Simulation summary

SrF2(111), reaction Sr* + 2 F* + 2 CH4(g) → Sr vacancy + Sr(CH3)2(g) + 2 HF(g) at a top Sr atom (originally bonded to 7 F), 1.29 nm² cell; rev-vdW-DF2//r2SCAN+rVV10 (remark: r2SCAN+rVV10 missed its lab check on which materials etch); overall reaction energy per removed atom 11.70 eV
surface-fluorinated monoclinic HfO$_2$($\bar{1}$11) (F coverage: 18.3 atoms/nm²), reaction Hf* + 4 F* + PMe3(g) → Hf vacancy + HfF4(PMe3)(g) at a top Hf atom (originally bonded to already come out onto the surface, 6.3 Å from its site, and has 6 F), reconstructed surface, 1.31 nm² cell; ωB97M-V//r2SCAN+rVV10 (remark: not checked against measurements; the surface has many rebuilt forms, and lower ones may exist; the surface is metastable, as it has a lower form); overall reaction energy per removed atom 2.02 eV
bulk crystalline YF$_3$ [Pnma], etch reaction YF3(s) + H(Me2amd)(g) → YF2(Me2amd)(g) + HF(g) (Me2amd = N,N'-dimethylacetamidinate); r2SCAN+rVV10; overall reaction energy per removed atom 4.81 eV
bulk crystalline PbF$_2$ [Fm-3m], etch reaction PbF2(s) + Hacac(g) → PbF(acac)(g) + HF(g); rev-vdW-DF2//r2SCAN+rVV10 (remark: only r2SCAN+rVV10 has a lab check's verdict); overall reaction energy per removed atom 2.00 eV